Computed values

We ran ωB97M-V/SMD//B3LYP-D4 on the transition state in the aqueous cleavage of the In-O bond of In(OH)F(H2O)-OIn(OH)2(H2O) (a cluster model of In2O3) by water (3 further explicit waters, in pure water, hydrolysis; at this point: In-O breaks) and found that its Wiberg bond index (WBI) for the In-O bond to the departing group is 0.09, its IAO atomic charge at the In centre is 1.64 e and its q_IAO(leaving O) is -0.92 e. When the first transition state (TS1) for aqueous In-O scission in the In₂O₃ model cluster In(OH)F(H₂O)-OIn(OH)₂(H₂O) by HF in the presence of H₃O⁺ (3 further explicit waters, etchant at 1 mol/L, its parts already together, a path on which the metal first binds the new group; at this point: In-F forms) is calculated with ωB97M-V/SMD//B3LYP-D4, the Wiberg bond index (WBI) for the In-O bond to the departing group is 0.40, the IAO atomic charge at the In centre is 1.66 e, the q_IAO(leaving O) is -0.89 e and the Wiberg bond order of the In–F bond being formed is 0.09. When the fourth transition state in the aqueous cleavage of the In-O bond of [In(OH)3-OSi(OH)3]⁻ (a cluster model of a silicate of In) by HF2⁻ (3 further explicit waters, etchant at 1 mol/L, a path on which the metal first binds the new group; at this point: In-O breaks) is calculated with ωB97M-V/SMD//B3LYP-D4 (remark: continuum solvation is poor at so high a charge), the Wiberg bond index (WBI) for the In-O bond to the departing group is 0.07, the IAO atomic charge at the In centre is 1.56 e and the q_IAO(leaving O) is -0.90 e. When the third saddle point along the reaction coordinate for In–O cleavage by HF₂⁻ in water (In₂O₃ modeled as an In(OH)₂(H₂O)-OIn(OH)₂(H₂O) cluster) (3 further explicit waters, etchant at 1 mol/L, a path on which the metal first binds the new group; at this point: In-O breaks) is calculated with ωB97M-V/SMD//B3LYP-D4, the Wiberg bond index (WBI) for the In-O bond to the departing group is 0.07, the IAO atomic charge at the In centre is 1.60 e and the q_IAO(leaving O) is -0.94 e. We ran ωB97M-V/SMD//B3LYP-D4 on the first intermediate in the aqueous cleavage of the In-O bond of In(OH)2(H2O)-OZn(OH)(H2O)2 (a cluster model of an oxide of In, Ga, Zn or Sn, such as IGZO or ITO) by HF2⁻ (3 further explicit waters, etchant at 1 mol/L, a path on which the metal first binds the new group; at this point: with the bond whole and a new group other than water on the metal) and found that its Wiberg bond index (WBI) for the In-O bond to the departing group is 0.40, its IAO atomic charge at the In centre is 1.59 e, its q_IAO(leaving O) is -0.99 e and its WBI(In–F, new bond) is 0.36. We ran ωB97M-V/SMD//B3LYP-D4 on the transition state in the aqueous cleavage of the In-O bond of In(OH)F(H2O)-OIn(OH)2(H2O) (a cluster model of In2O3) by OH⁻ (3 further explicit waters, etchant at 1 mol/L, hydrolysis; at this point: In-O breaks) and found that its Wiberg bond index (WBI) for the In-O bond to the departing group is 0.08, its IAO atomic charge at the In centre is 1.60 e and its q_IAO(leaving O) is -0.91 e. We ran ωB97M-V/SMD//B3LYP-D4 on the first transition state in the aqueous cleavage of the In-O bond of In(OH)2(H2O)-OZn(OH)(H2O)2 (a cluster model of an oxide of In, Ga, Zn or Sn, such as IGZO or ITO) by H3PO4 (3 further explicit waters, etchant at 1 mol/L, a path on which the metal first binds the new group; at this point: In-O forms) and found that its Wiberg bond index (WBI) for the In-O bond to the departing group is 0.47, its IAO atomic charge at the In centre is 1.59 e, its q_IAO(leaving O) is -1.03 e and its Wiberg bond order of the In–O bond being formed is 0.12. We ran ωB97M-V/SMD//B3LYP-D4 on the first intermediate in the aqueous cleavage of the In-O bond of In(OH)2(H2O)-OIn(OH)2(H2O) (a cluster model of In2O3) by oxalic acid (3 further explicit waters, etchant at 1 mol/L, a path on which the metal first binds the new group; at this point: with the bond whole and a new group other than water on the metal) and found that its Wiberg bond index (WBI) for the In-O bond to the departing group is 0.35, its IAO atomic charge at the In centre is 1.59 e and its q_IAO(leaving O) is -0.87 e.